First-principles data

Compound, Space group, Case, Functional, Sn donor level below the conduction band minimum (HSE06) [eV], Defect acceptor ionization energy EA − EV calculated with HSE06 [eV], "Distance of the deepest charge transition level from the closer band edge, calculated with HSE06 [eV]"
orthorhombic GaSbO3, Pnma, tin substituting for gallium, the study of a defect in HSE06 (with r2SCAN's lattice and size correction), 1.16, 2.28, 1.16